{"formula": "YSc5GaN7", "sg": "Cm", "xc": "r2SCAN", "remark": "doubtful: it includes the strain energy of another functional's geometry", "E_f [eV/atom]": -1.83}
{"formula": "ordered RbCl₀.₈I₀.₂", "sg": "P4/mmm", "xc": "PBE", "computed energy gap [eV]": 3.87}
{"formula": "YbIn₂Sb₂", "sg": "P3̄m1", "xc": "HSEsol", "remark": "4f levels left out", "computed energy gap [eV]": 0.00}
{"formula": "zirconium(IV) selenide", "sg": "Fm3̄m", "experiment": "ZrSe2 (P-3m1): density 5.47 g/cm³", "xc": "PBE", "ρ [g cm⁻³]": 5.758, "mean distance to the closest neighbouring atom [Å]": 2.858, "cell length a [Å]": 6.600, "mean Se-site bond distance (CN = 4) [Å]": 2.858}